Ga2O3 in the amorphous phase, O atom (bonded to 3 Ga at 1.85 to 1.96 Å) (the higher in coupling of 2 such), quenched structure 2, no defects
functional: r2SCAN with semicore states
remark: such values missed their lab check; a learned potential made the glass
quadrupole coupling C_Q of ¹⁷O: 5.20 MHz